Computed values

Crystal	Symmetry	Case	Functional	Photon energy at which the absorption coefficient reaches 10 μm⁻¹ [eV]	Reflectivity at 589 nm [%]	Index of refraction at 589 nm	Optical constant k at λ = 589 nm	Index of refraction at 193 nm	Optical constant k at λ = 193 nm	expt.
LuSiO	R-3m, No. 166	-	MS1	2.231	33.94	3.767	0.290	1.667	2.087	-
stannite Cu2HgSnSe4	I-42m, No. 121	+2% equibiaxial strain in (001)	MVS	1.548	25.30	2.687	0.891	2.043	1.493	-
ordered CdPbSe1.5Te0.5	P3m1, No. 156	in the unit cell of Cd2Hg2Se3Te	r2SCAN	1.903	29.84	3.216	0.750	1.633	2.159	-
Li6Pb4TaNbN8	C2	-	LC-ωPBE	7.388	14.47	2.228	0.000	2.738	0.000	-
ordered Li4Sn0.5Ge0.5O4	Amm2, No. 38	-	GW (G0W0 from r²SCAN)	6.363	5.947	1.645	0.000	1.995	0.170	-
Mg2AgO6I	R3, No. 146	-	r2SCAN	4.261	12.09	2.062	0.083	2.016	0.395	-
SnGe3Se3Te	Amm2	+2% biaxial strain in the (100) plane	r2SCAN	1.031	63.75	4.680	4.403	1.075	1.997	-
sodium aluminum tungstate	P-3m1, No. 164	-	PBEsol0	7.139	8.243	1.806	0.000	2.244	0.000	NaAlW2O8 (orthorhombic): refractive index = 1.658 (at 589 nm, least principal value)
CaBi2GeO6	R3, No. 146	in the unit cell of CaBi2NbO6	r2SCAN	3.397	18.22	2.490	0.000	2.029	1.764	-
BaSc2Te4O12	P-1, No. 2	uniaxial [100] strain of -3.6%, laterally clamped	PBEsol	3.644	15.27	2.283	0.000	2.023	1.375	-
chalcopyrite-type CuPN2	-	-1.6% strain applied along the [001] axis	PBEsol	3.083	23.07	2.848	0.020	2.254	0.870	-
Zn2AlBiO6	R3	-	r2SCAN	2.398	20.42	2.614	0.279	2.058	0.655	-